Sn4PtS10 (C2/m) was studied in SevenNet-0+D3(BJ) (machine-learned potential), where its bulk modulus K equals 26 GPa. ordered PtSe₀.₇₅S₀.₂₅ (Pm3̄m) was studied in PBEsol, where its bulk modulus K equals 158 GPa. Be₂Si₂As₃P (Pm) was studied in SevenNet-0 (machine-learned potential), where its bulk modulus K equals 67 GPa. Within PBEsol, Y₄PtZn₂Al (R3̄m) is found to have a bulk modulus K of 79 GPa. Within rVV10, MnSnSe4 (P-1) (remark: doubtful: it relaxed to a cell whose proportions differ from the given one's by over 8%) is found to have a bulk modulus K of 39 GPa. MgHgZn₂Se₄ (I4̄) was studied in PET-MAD-S 1.6+D3(BJ) (machine-learned potential), where its bulk modulus K equals 55 GPa. Ta₂TiNb₁₂ (I4/m) was studied in SevenNet-0 (machine-learned potential), where its bulk modulus K equals 171 GPa. Within PBEsol, Nb₃Ir₄Zn (P4/mmm) is found to have a bulk modulus K of 263 GPa. ordered In₀.₇₅Ga₀.₂₅Se (Pm3̄m) was studied in MACE-MPA-0 (machine-learned potential), where its bulk modulus K equals 42 GPa. Within r2SCAN, calcium ruthenium trioxide (R3̄c) (remark: doubtful) is found to have a bulk modulus K of 196 GPa. Within PET-OMAD-S (machine-learned potential), TiNb₂Mo₅ (I4/mmm) is found to have a bulk modulus K of 208 GPa. Within PET-OMat-S (machine-learned potential), Sr₂Cu₂In₂Se₅S (Cm) is found to have a bulk modulus K of 34 GPa. Within PBEsol, Mg₂Zn₃Al₂ (C2/m) is found to have a bulk modulus K of 66 GPa. Within MACE-MPA-0 (machine-learned potential), Mg2Au3Ag2Hg2 (Cm) is found to have a bulk modulus K of 77 GPa. Within PBEsol, TaZn₈ (I4/mmm) is found to have a bulk modulus K of 115 GPa. Within PET-OMat-S (machine-learned potential), Ni₃InAl₂ (P4/mmm) is found to have a bulk modulus K of 138 GPa. Ti₂Ru₄Ni₂Al₃Si (I4mm) was studied in PET-OMat-S (machine-learned potential), where its bulk modulus K equals 191 GPa. Within PBEsol, Ir₄Pt₅ (I4/mmm) is found to have a bulk modulus K of 323 GPa. La₃Pd₂Au₃ (Cmcm) was studied in PET-OMAD-S (machine-learned potential), where its bulk modulus K equals 84 GPa. Within HSE03, Ti3Pt (Pm-3n) is found to have a bulk modulus K of 174 GPa. Within PBEsol, Ti₃Mo₅ (C2/m) is found to have a bulk modulus K of 210 GPa. Mg₂Pd₂Ag₉Au₃ (Amm2) was studied in EAM (force field), where its bulk modulus K equals 101 GPa. Within PBEsol, SrScCuSeTe₂ (Cmcm) is found to have a bulk modulus K of 52 GPa. Within PBEsol, BaSrAgCuO₄ (Pmmm) is found to have a bulk modulus K of 106 GPa.